Computed values

Experimentally, GaN (P63mc) has an electronic permittivity of 5.35 (hexagonal, 298 K) and a refractive index of 2.35 (wurtzite, at 1000 nm). Calculations on GaN (gallium nitride) with PBE+D3 yield a direction-averaged optical dielectric constant of 6.030 and a direction-averaged n(0) of 2.455.
When SrTiO3 (cubic, Pm-3m) is measured, the refractive index is 2.409 (at 589 nm, synthetic). When SrTiO3 (perovskite, Pm-3m) is measured, the electronic permittivity is 5.2. With r2SCAN, we obtain for tetragonal strontium titanate a direction-averaged optical dielectric constant of 5.644 and a direction-averaged n(0) of 2.376.